* unmodified RuAl (110) surface, ordered monolayer of the thiol C11H24OS (R-SH → RS* + ½ H2, R = 11-hydroxyundecyl), 2-molecule cell, 5.32 molecules/nm²: rev-vdW-DF2 (remark: r2SCAN+rVV10's magnetism here may be an artefact) gauche defect count of the molecular tails 0 per cell, average number of bonds anchoring the adsorbate to the surface 2 per molecule, average S–Ru bond length (molecule–surface) 2.35 Å
* unmodified GaN (10-10) surface, ordered monolayer of the thiol C11H25NS (R-SH → RS* + H*, R = 11-aminoundecyl, H* on a surface anion), 2-molecule cell, 4.06 molecules/nm²: rev-vdW-DF2 gauche defect count of the molecular tails 0 per cell, average number of bonds anchoring the adsorbate to the surface 1.5 per molecule, average S–Ga bond length (molecule–surface) 2.43 Å
* 4H-polytype SiC(0001) with every topmost Si atom bearing one OH, ordered monolayer of the silanetriol C11H26O4Si (O-H* + R-Si(OH)3 → O-Si(OH)2R* + H2O, R = 11-hydroxyundecyl), 2-molecule cell, 4.88 molecules/nm²: rev-vdW-DF2 (remark: on the hexagonally stacked one of this polytype's two terraces; the silanes aren't cross-linked) gauche defect count of the molecular tails 0 per cell, average number of bonds anchoring the adsorbate to the surface 1 per molecule, average Si–O bond length (molecule–surface) 1.67 Å
* bare anatase TiO2(101), ordered monolayer of the alcohol C10H5F17O (R-OH → RO* + H*, R = 1H,1H,2H,2H-perfluorodecyl, H* on a surface anion), 2.07 molecules per nm², 2 per cell: rev-vdW-DF2 gauche defect count of the molecular tails 0 per cell, average number of bonds anchoring the adsorbate to the surface 1 per molecule, average O–Ti bond length (molecule–surface) 1.81 Å
* clean β-Mo2N(001), ordered monolayer of the amine C4H11N (R-NH2 → RNH2*, R = butyl), 2-molecule cell, 3.69 molecules/nm²: rev-vdW-DF2 (remark: r2SCAN+rVV10's magnetism here may be an artefact) gauche defect count of the molecular tails 0 per cell, average number of bonds anchoring the adsorbate to the surface 1 per molecule, average N–Mo bond length (molecule–surface) 2.29 Å
* pristine Ti(0001), ordered monolayer of the thiol C10H5F17S (R-SH → RS* + ½ H2, R = 1H,1H,2H,2H-perfluorodecyl), 1-molecule cell, 3.37 molecules/nm²: rev-vdW-DF2 (remark: r2SCAN+rVV10's magnetism here may be an artefact; without spin, though the layer may be magnetic) gauche defect count of the molecular tails 1 per cell, average number of bonds anchoring the adsorbate to the surface 4 per molecule, average S–Ti bond length (molecule–surface) 2.58 Å
* unmodified AlN (10-10) surface, ordered monolayer of the alcohol C10H5F17O (R-OH → RO* + H*, R = 1H,1H,2H,2H-perfluorodecyl, H* on a surface anion), 1-molecule cell, 2.16 molecules/nm²: rev-vdW-DF2 gauche defect count of the molecular tails 0 per cell, average number of bonds anchoring the adsorbate to the surface 2 per molecule, length of the bond between the molecule's oxygen atom and the surface aluminum atom 1.74 Å, length of the bond between the molecule's fluorine atom and the surface aluminum atom 2.15 Å
* clean rutile SnO2(110), ordered monolayer of the thiol C11H24OS (R-SH → RS* + H*, R = 11-hydroxyundecyl, H* on a surface anion), 2-molecule cell, 4.66 molecules/nm²: rev-vdW-DF2 (remark: sensitive to the slab's thickness) gauche defect count of the molecular tails 0 per cell, average number of bonds anchoring the adsorbate to the surface 1 per molecule, average S–Sn bond length (molecule–surface) 2.54 Å
* pristine Rh(111), ordered monolayer of the amine C8H19N (R-NH2 → RNH2*, R = octyl), 2-molecule cell, 4.6 molecules/nm²: rev-vdW-DF2 gauche defect count of the molecular tails 0 per cell, average number of bonds anchoring the adsorbate to the surface 1 per molecule, average N–Rh bond length (molecule–surface) 2.17 Å
* clean β-Ga2O3(010), ordered monolayer of the amine C10H6F17N (R-NH2 → RNH2*, R = 1H,1H,2H,2H-perfluorodecyl), 2-molecule cell, 2.91 molecules/nm²: rev-vdW-DF2 gauche defect count of the molecular tails 1 per cell, average number of bonds anchoring the adsorbate to the surface 1 per molecule, average N–Ga bond length (molecule–surface) 2.08 Å
* bare NiAl(110), ordered monolayer of the thiol C18H38S (R-SH → RS* + ½ H2, R = octadecyl), 3.46 molecules per nm², 2 per cell: rev-vdW-DF2 gauche defect count of the molecular tails 0 per cell, average number of bonds anchoring the adsorbate to the surface 2.5 per molecule, average S–Ni bond length (molecule–surface) 2.28 Å, average S–Al bond length (molecule–surface) 2.42 Å
* bare tetragonal SrTiO3(001), SrO-ended, ordered monolayer of the alcohol C8H18O (R-OH → RO* + H*, R = octyl, H* on a surface anion), 1-molecule cell, 3.3 molecules/nm²: rev-vdW-DF2 gauche defect count of the molecular tails 0 per cell, average number of bonds anchoring the adsorbate to the surface 2 per molecule, average O–Sr bond length (molecule–surface) 2.56 Å